DFT results

We ran r²SCAN+rVV10 on the reaction ZrI* + F* + SiI4(g) → ZrI2* + SiFI3(g) at a top Zr atom (originally bonded to 6 F) on β-ZrF₄ (100) surface (1.54 nm² surface cell) (remark: not checked against measurements) and found that its ligand uptake energy (negative = exothermic) is -0.18 eV.

When the reaction Al(NMe2)* + F* + HNMe2(g) → Al(NMe2)2* + HF(g) at a top Al atom (originally bonded to 3 O and 3 F) on fluorinated α-Al2O3(0001), with 15.3 F per nm² (1.37 nm² cell) is calculated with rev-vdW-DF2//r²SCAN+rVV10 (remark: not checked against measurements; a state may be metastable), the ligand uptake energy (negative = exothermic) is 2.27 eV.

We ran HSE06-D3(BJ)//r²SCAN+rVV10 on the reaction Ni* + F* + Sn(acac)2(g) → Ni(acac)* + SnF(acac)(g) at a top Ni atom (originally bonded to 5 F) on (110) facet of NiF₂ (1.20 nm² surface cell) (remark: not checked against measurements) and found that its ligand uptake energy (negative = exothermic) is -0.86 eV.

When the reaction Si* + F* + HI(g) → SiI* + HF(g) at a top Si atom (originally bonded to 3 N and 1 F) on (0001)-oriented β-Si₃N₄ with a mixed surface termination of F (6.0 per nm²) and NH (6.0 per nm²) (1.50 nm² surface cell) is calculated with rev-vdW-DF2//r²SCAN+rVV10 (remark: not checked against measurements), the ligand uptake energy (negative = exothermic) is 0.80 eV.

We ran rev-vdW-DF2//r²SCAN+rVV10 on the reaction Al* + F* + HCl(g) → AlCl* + HF(g) at the added Al atom (originally bonded to 5 F) on α-AlF₃(011̄2) with one extra AlF₃ formula unit (1.92 nm² surface cell) (remark: not checked against measurements) and found that its ligand uptake energy (negative = exothermic) is 0.32 eV.

When the reaction Hf(HCOO)2* + F* + HCOOH(g) → Hf(HCOO)3* + HF(g) at a top Hf atom (originally bonded to 5 F and 1 O) on a-HfO₂ with 6.7 F/nm² (1.19 nm² surface cell) is calculated with HSE06-D3(BJ)//r²SCAN+rVV10 (remark: not checked against measurements; a state may be metastable; one patch of a glass that a learned potential made; the surface is metastable, as it has a lower form), the ligand uptake energy (negative = exothermic) is 0.06 eV.

When the reaction Y(C2H5)* + F* + C2H6(g) → Y(C2H5)2* + HF(g) at a top Y atom (originally bonded to 8 F) on YF3(010) (1.66 nm² cell) is calculated with rev-vdW-DF2//r²SCAN+rVV10 (remark: not checked against measurements), the ligand uptake energy (negative = exothermic) is 2.97 eV.

When the reaction La(C2H5)2* + F* + Zn(C2H5)2(g) → La(C2H5)3* + ZnF(C2H5)(g) at a top La atom (originally bonded to 9 F) on (0001) facet of LaF₃ (1.33 nm² surface cell) is calculated with HSE06-D3(BJ)//r²SCAN+rVV10 (remark: not checked against measurements; a state may be metastable), the ligand uptake energy (negative = exothermic) is 2.96 eV.

We ran rev-vdW-DF2//r²SCAN+rVV10 on the reaction Zn(py)* + pyridine(g) → Zn(py)2* (py = pyridine) at a top Zn atom (originally bonded to 5 F) on (110) facet of ZnF₂ (1.65 nm² surface cell) (remark: not checked against measurements; a state may be metastable) and found that its ligand uptake energy (negative = exothermic) is -0.59 eV.

When the reaction Hf* + F* + Hacac(g) → Hf(acac)* + HF(g) at a top Hf atom (originally bonded to 6 F) on amorphous HfF₄ (1.39 nm² surface cell) is calculated with HSE06-D3(BJ)//r²SCAN+rVV10 (remark: not checked against measurements; one site of one small amorphous model), the ligand uptake energy (negative = exothermic) is -0.99 eV.

We ran RPBE//r²SCAN+rVV10 on the reaction Co* + Cl* + HI(g) → CoI* + HCl(g) at a top Co atom (originally bonded to 5 Cl) on (101̄4) facet of CoCl₂ (1.49 nm² surface cell) (remark: not checked against measurements) and found that its ligand uptake energy (negative = exothermic) is -0.09 eV.

When the reaction Zr* + F* + Si(CH3)3(OCH3)(g) → Zr(OCH3)* + SiF(CH3)3(g) at a top Zr atom (originally bonded to 6 F) on β-ZrF4(-111) (1.80 nm² cell) is calculated with r²SCAN+rVV10 (remark: not checked against measurements), the ligand uptake energy (negative = exothermic) is -0.45 eV.

When the reaction Hf(OCH3)* + F* + Si(CH3)3(OCH3)(g) → Hf(OCH3)2* + SiF(CH3)3(g) at a top Hf atom (originally bonded to already come out onto the surface, 6.3 Å from its site, and has 6 F) on F-terminated m-HfO₂(1̄11) (18.3 F nm⁻²) (surface: rebuilt, cell area: 1.31 nm²) is calculated with rev-vdW-DF2//r²SCAN+rVV10 (remark: not checked against measurements; includes a rearrangement of the surface; the surface has many rebuilt forms, and lower ones may exist; the surface is metastable, as it has a lower form), the ligand uptake energy (negative = exothermic) is -0.30 eV.

We ran ωB97M-V//r²SCAN+rVV10 on the reaction Sr* + F* + Hacnac(g) → Sr(acnac)* + HF(g) (acnac = 4-iminopent-2-en-2-olate) at a top Sr atom (originally bonded to 7 F) on SrF2(111) (1.29 nm² cell) (remark: not checked against measurements) and found that its ligand uptake energy (negative = exothermic) is 0.85 eV.

We ran RPBE//r²SCAN+rVV10 on the reaction RuCl2(CO)2* + CO(g) → RuCl2(CO)3* at the added Ru atom (originally bonded to 3 Ru) on Ru(0001) with an adatom (1.57 nm² cell) (remark: not checked against measurements; a ligand lies nearer to the terrace than to the adatom; a state may be metastable; its electronic state is in doubt) and found that its ligand uptake energy (negative = exothermic) is -0.97 eV.

When the reaction Zn* + F* + NH3(g) → Zn(NH2)* + HF(g) at a top Zn atom (originally bonded to 4 F and 1 O) on fluorinated wurtzite ZnO(101̄0) with 11.9 F/nm² (1.34 nm² surface cell) is calculated with ωB97M-V//r²SCAN+rVV10 (remark: not checked against measurements; the surface is metastable, as it has a lower form), the ligand uptake energy (negative = exothermic) is -0.02 eV.

When the reaction Zn* + Cl* + HNMe2(g) → Zn(NMe2)* + HCl(g) at a top Zn atom (originally bonded to 4 Cl) on delta-ZnCl₂ (100) (1.82 nm² surface cell) is calculated with ωB97M-V//r²SCAN+rVV10 (remark: not checked against measurements), the ligand uptake energy (negative = exothermic) is 0.60 eV.

We ran RPBE//r²SCAN+rVV10 on the reaction Sn(acac)* + F* + Sn(acac)2(g) → Sn(acac)2* + SnF(acac)(g) at a top Sn atom (originally bonded to 5 O and 1 F) on fluorinated (110)-oriented rutile SnO₂ with a surface fluorine concentration of 9.3 atoms nm⁻² (1.29 nm² surface cell) (remark: not checked against measurements; a state may be metastable; sensitive to the slab's thickness) and found that its ligand uptake energy (negative = exothermic) is 1.70 eV.

We ran rev-vdW-DF2//r²SCAN+rVV10 on the reaction Cu(HCOO)* + Cl* + HCOOH(g) → Cu(HCOO)2* + HCl(g) at a top Cu atom (originally bonded to 4 Cl) on CuCl2(001) (1.67 nm² cell) (remark: not checked against measurements; a lower magnetic state may exist; a state may be metastable; its electronic state is in doubt) and found that its ligand uptake energy (negative = exothermic) is 0.61 eV.

When the reaction In(NMe2)* + F* + HNMe2(g) → In(NMe2)2* + HF(g) at a top In atom (originally bonded to 6 F) on (011̄2) facet of InF₃ (1.17 nm² surface cell) is calculated with rev-vdW-DF2//r²SCAN+rVV10 (remark: not checked against measurements), the ligand uptake energy (negative = exothermic) is 0.77 eV.

When the reaction GaI* + F* + SiI4(g) → GaI2* + SiFI3(g) at a top Ga atom (originally bonded to 5 F) on GaF₃(011̄2), fivefold site (2.01 nm² surface cell) is calculated with r²SCAN+rVV10 (remark: not checked against measurements; a state may be metastable), the ligand uptake energy (negative = exothermic) is -0.46 eV.

We ran HSE06-D3(BJ)//r²SCAN+rVV10 on the reaction ScBr2* + F* + HBr(g) → ScBr3* + HF(g) at a top Sc atom (originally bonded to 5 F) on ScF₃(100), fivefold site (1.62 nm² surface cell) (remark: not checked against measurements; a state may be metastable) and found that its ligand uptake energy (negative = exothermic) is 0.57 eV.

When the reaction Ni(SMe2)* + SMe2(g) → Ni(SMe2)2* at a top Ni atom (originally bonded to 5 Cl) on (101̄4) facet of NiCl₂ (1.44 nm² surface cell) is calculated with ωB97M-V//r²SCAN+rVV10 (remark: not checked against measurements), the ligand uptake energy (negative = exothermic) is -0.49 eV.

We ran HSE06-D3(BJ)//r²SCAN+rVV10 on the reaction AlBr* + F* + SiBr4(g) → AlBr2* + SiFBr3(g) at a top Al atom (originally bonded to 4 F and 2 O) on amorphous AlOF (surface: rebuilt, cell area: 1.39 nm²) (remark: not checked against measurements; a state may be metastable; one site of one small amorphous model) and found that its ligand uptake energy (negative = exothermic) is -0.11 eV.

When the reaction Sn* + pyridine(g) → Sn(py)* (py = pyridine) at a top Sn atom (originally bonded to 6 F) on (001) facet of SnF₄ (1.65 nm² surface cell) is calculated with rev-vdW-DF2//r²SCAN+rVV10 (remark: not checked against measurements), the ligand uptake energy (negative = exothermic) is -1.98 eV.

We ran HSE06-D3(BJ)//r²SCAN+rVV10 on the reaction Ga* + THF(g) → Ga(THF)* at a top Ga atom (originally bonded to 3 F and 2 O) on fluorinated β-Ga2O3(010), with 11.6 F per nm² (1.37 nm² cell) (remark: not checked against measurements; the surface is metastable, as it has a lower form) and found that its ligand uptake energy (negative = exothermic) is -1.72 eV.

We ran HSE06-D3(BJ)//r²SCAN+rVV10 on the reaction Pb* + F* + Al(CH3)3(g) → Pb(CH3)* + AlF(CH3)2(g) at a top Pb atom (originally bonded to 7 F) on β-PbF₂ (111) surface (1.35 nm² surface cell) (remark: not checked against measurements) and found that its ligand uptake energy (negative = exothermic) is 0.58 eV.